orthorhombic intermetallic Sc2Cu3 (space group Cmcm), (010) surface plane, sites: 1 by RPA, on RPBE's structures → chlorine adsorption energy in the random phase approximation -2.76 eV, RPA adsorption energy of OH -2.38 eV, atomic chlorine adsorption energy minus OH adsorption energy within the random-phase approximation (RPA) -0.37 eV
orthorhombic intermetallic Lu2Ni2Hg (space group Cmmm), (010) surface plane, sites: 1 by RPA, on RPBE's structures → chlorine adsorption energy in the random phase approximation -2.57 eV, RPA adsorption energy of OH -1.92 eV, atomic chlorine adsorption energy minus OH adsorption energy within the random-phase approximation (RPA) -0.65 eV
spinel CuCr2Se4, (111) surface plane, sites: 1 by RPA, on RPBE's structures → chlorine adsorption energy in the random phase approximation -1.20 eV
tetragonal tungsten aluminum silicide W2AlSi3 (space group P4mm), (001) surface plane, sites: 1 by RPA, on RPBE's structures → chlorine adsorption energy in the random phase approximation -2.06 eV